Calculated properties

formula & case & functional & remark & result \\
\hline
isolated H atom on suspended pristine monolayer h-BN & at the TS for diffusion through the layer & r²SCAN+rVV10 & bonds of the sheet break open & membrane deformation energy 5.55 eV; total spin magnetic moment 1 μ_B \\
one Au adatom on free-standing monolayer 1H-MoS$_{2}$ with a 21.8° pentagon-heptagon tilt boundary containing Mo-Mo bonds & at the first-order saddle point of the penetration path & r²SCAN+rVV10 & - & deformation energy, E$_{def}$, of the 2D sheet 2.22 eV \\
single Fe atom on freestanding 1T-TiS$_{2}$ monolayer with one S vacancy in the top S layer & at the first-order saddle point of the penetration path & r²SCAN+rVV10 & - & deformation energy, E$_{def}$, of the 2D sheet 2.69 eV \\
single In adatom on suspended graphene containing a divacancy with its 4 edge atoms alternately replaced by N and O & at the first-order saddle point of the penetration path & r²SCAN+rVV10 & - & deformation energy, E$_{def}$, of the 2D sheet 3.70 eV \\
one Li atom on free-standing graphene with a four-atom hole (one C and its three neighbours) whose 6 rim atoms each carry one H & at the transition state for passing through & r²SCAN+rVV10 & - & deformation energy, E$_{def}$, of the 2D sheet 0.27 eV \\
single Ru adatom on a defect-free, free-standing h-BN monolayer & at the first-order saddle point of the penetration path & r²SCAN+rVV10 & the top is a crossing of two electronic states & deformation energy, E$_{def}$, of the 2D sheet 11.01 eV \\
single Cs adatom on a free-standing pristine 1H-MoSe$_{2}$ monolayer & at the first-order saddle point of the penetration path & r²SCAN+rVV10 & - & deformation energy, E$_{def}$, of the 2D sheet 7.97 eV \\
one Pd atom on free-standing pristine monolayer 1H-TaS2 & at the transition state for passing through & rev-vdW-DF2 & - & deformation energy, E$_{def}$, of the 2D sheet 4.38 eV \\
single Cu atom on freestanding pristine monolayer 1T-TiS$_{2}$ & at the first-order saddle point of the penetration path & r²SCAN+rVV10 & - & deformation energy, E$_{def}$, of the 2D sheet 2.51 eV \\
one Pd adatom on free-standing monolayer 1H-MoS$_{2}$ with a 21.8° pentagon-heptagon tilt boundary containing S-S bonds & at the first-order saddle point of the penetration path & r²SCAN+rVV10 & - & deformation energy, E$_{def}$, of the 2D sheet 1.67 eV \\
one Ir adatom on freestanding perfect 1H-WSe$_{2}$ monolayer with the in-plane lattice expanded by 2% biaxially & at the first-order saddle point of the penetration path & r²SCAN+rVV10 & - & deformation energy, E$_{def}$, of the 2D sheet 5.55 eV \\
one Ca atom on free-standing pristine monolayer 1T-TiS2 & at the transition state for passing through & r²SCAN+rVV10 & - & deformation energy, E$_{def}$, of the 2D sheet 4.84 eV \\
one Cs atom on free-standing monolayer h-BN with a single N vacancy & at the transition state for passing through & r²SCAN+rVV10 & - & deformation energy, E$_{def}$, of the 2D sheet 9.75 eV \\
one Ag atom on a free-standing trigonal-prismatic (1H) MoS$_{2}$ monolayer with two adjacent S top-bottom pairs missing & at the first-order saddle point of the penetration path & r²SCAN+rVV10 & - & deformation energy, E$_{def}$, of the 2D sheet 2.03 eV \\
single Al adatom on a free-standing pristine 1H-NbS$_{2}$ monolayer & at the first-order saddle point of the penetration path & rev-vdW-DF2 & - & deformation energy, E$_{def}$, of the 2D sheet 5.07 eV \\
one K atom on substrate-free monolayer 1H-MoS$_{2}$ with one vacant Mo site & at the first-order saddle point of the penetration path & r²SCAN+rVV10 & - & deformation energy, E$_{def}$, of the 2D sheet 2.29 eV \\